PET-OMAD-S (machine-learned potential) run on IrRh (#123) finished: shear modulus (Hill average) = 216.7 GPa, Young's modulus (Hill average) = 534.6 GPa, highest zone-centre vibration of the computed cell = 223.2 cm⁻¹, energy of mixing from Ir and Rh in the Fm-3m structure = -11.38 meV/atom, Poisson's ratio (Hill average) = 0.234, longitudinal speed of sound in a polycrystal = 5.917 km/s